DD-PBE0 on HSE06 geometries predicts that interstitial Nb in diamond cubic Si [Fd-3m] (charge +1, spin 1, about C3v symmetry) (remark: sensitive to the k-mesh) has a net spin on all the Nb atoms of 0.69 electrons and a net spin on all the Si atoms of 1.31 electrons.

HSE predicts that substitutional niobium on the silicon site in α-quartz O2Si [P3221] (0 charge state, S = 1/2, symmetry close to C2) has a net spin on all the Nb atoms of 0.77 electrons, a net spin on all the O atoms of 0.22 electrons and a net spin on all the Si atoms of 0.01 electrons.